Computed values

Formula, Symmetry, Method, Result
HfTi₅Zn₆, "Immm, No. 71", r2SCAN, zz component of the Hf electric-field-gradient tensor in its principal axis system -2.51 ×10²¹ V/m²; asymmetry parameter of the electric field gradient at Hf 0.58; magnitude of the Hf quadrupole coupling constant 205 MHz; highest nuclear quadrupole resonance frequency of hafnium 42.3 MHz
ZrNiRhSi2, I-4m2, r2SCAN, zz component of the Zr electric-field-gradient tensor in its principal axis system 0.43 ×10²¹ V/m²; asymmetry parameter of the electric field gradient at Zr 0.18; magnitude of the Zr quadrupole coupling constant 1.82 MHz; highest nuclear quadrupole resonance frequency of zirconium 0.543 MHz; zz component of the Ni electric-field-gradient tensor in its principal axis system 1.17 ×10²¹ V/m²; asymmetry parameter of the electric field gradient at Ni 0.18